First-principles data

Formula  Symmetry  Case  Theory  Remark  Result
Ru2CoAl4  R-3m  -1% uniaxial strain along [11-20]  DFT-HSE06  -  computed E_g 0.00 eV
SrMg2Sn2  I4/mmm  -  DFT-HSE06  -  elastic constant C33 84.67 GPa; elastic constant C44 21.85 GPa; Hill-averaged Poisson ratio 0.263; longitudinal wave velocity of the polycrystalline aggregate 4.081 km s⁻¹; transverse acoustic velocity v_T in polycrystalline form 2.313 km s⁻¹; Debye temperature from elastic constants 251.5 K
KAsF4  C2  +0.75% biaxial strain in the (001) plane  r2SCAN+D3(BJ)-ATM  without LO-TO splitting  highest optical phonon frequency at Γ 618 cm^-1
SiGe3C6  Cm  -  DFT-PBEsol  doubtful: the gap is so narrow that the bands may be inverted  electron band mass 0.50 m_0
B2ClBr5  Pm  at 4 GPa  M06  -  computed E_g 5.31 eV
Sb2GeO5  Cmc21  -  optB88-vdW  doubtful: it includes the strain energy of another functional's geometry  ΔE_f -1.58 eV per atom
BaCoCu2O4  P4/mmm  on the lattice of SrCoCu2O4  optB86b-vdW  -  magnetic moment 0.22 Bohr magnetons per atom
copper(I) tetracyanoborate  P-43m  -2.4% biaxial strain in the (111) plane  DFT-r2SCAN  without LO-TO splitting  highest optical phonon frequency at Γ 2322 cm^-1
Sc2N  P63mc  +1.2% biaxial strain in the (11-20) plane  DFT (LDA)  -  volume per atom 15.5 Å³ per atom
Ca2MgNP  P4/mmm  -  DFT-r2SCAN  -  ΔE_f -1.11 eV per atom
K3In2Cl5  I4/mmm  -  DFT-r2SCAN  -  ΔE_f -1.71 eV per atom
SrSi4O9  C2  -  DFT-PBEsol  -  Debye temperature from elastic constants 677.6 K